Simulation summary

rhombohedral Pb7SSe4Te2 [R-3m, rhombohedral] by BEEF-vdW (remark: doubtful: it includes the strain energy of another functional's geometry) → E_form -0.54 eV per atom
rhombohedral CdIn2SiO6 [R3, rhombohedral], +1.5% uniaxial strain along [0001] by r2SCAN → me* 0.22 mₑ
C2N4O4Te3 [C2/c], +1% uniaxial strain along [100] by vdW-DF3-opt2 → calculated band gap Eg 0.70 eV
Al4InGaP4As2 [Cm], +3% uniaxial strain along [001] by PBEsol → me* 0.34 mₑ
Sr3LiPd3 [Cmcm], +5.4% shear strain between [010] and [100] by LDA → mean density of states in a window of roughly ±0.4 eV centred on EF 0.418 states/eV per atom
trigonal Zr3TiBi4 [P3m1, trigonal] by SevenNet-l3i5 (machine-learned potential) → second-order elastic constant C44 58.30 GPa, Poisson's ratio (Voigt–Reuss–Hill average) 0.389, aggregate compressional wave velocity VP 3.176 km s⁻¹, isotropic aggregate VS 1.355 km s⁻¹, θD from the mean sound velocity 154.3 K
monoclinic Cu2MgSnS3Se [Cc, monoclinic] by PBEsol (remark: doubtful: the average over energy may be far from the value at the Fermi level itself, and can even change the other way) → mean density of states in a window of roughly ±0.4 eV centred on EF 0.280 states/eV per atom
tetragonal NaAu3ZrTe4 [P-42m, tetragonal], -1.2% biaxial strain in the (100) plane by HSE06 → unit-cell edge length c 7.021 angstrom, D_calc 7.387 g/cc, mean NN distance 2.783 angstrom, shortest bond length from Zr to its first coordination sphere 2.811 angstrom, distance from zirconium to the furthest atom in its first coordination sphere 3.157 angstrom, (100) out-of-plane strain 1.188 %
orthorhombic Ir2Co3Rh [Pmm2, orthorhombic] by PBEsol (remark: doubtful: two programs disagree under PBEsol) → magnetization M 0.75 μB per atom
tetragonal GeSnTe2 [P4/mmm, tetragonal], +1.5% shear strain between [001] and [110] by PBEsol → strain energy 0.414 meV atom⁻¹, shearing stress 0.330 GPa
AsNS2Cl6 [Immm], on the lattice of SbNS2Cl6 by r2SCAN+D3(BJ) → me* 0.71 mₑ
monoclinic Zr2TaC2 [C2/c, monoclinic] by HSE06 → mean density of states in a window of roughly ±0.2 eV centred on EF 0.277 states/eV per atom, Voigt–Reuss–Hill shear modulus 140.6 GPa, Hill-averaged Young's modulus 340.9 GPa, Poisson's ratio (Voigt–Reuss–Hill average) 0.212, aggregate compressional wave velocity VP 6.616 km s⁻¹, isotropic aggregate VS 3.999 km s⁻¹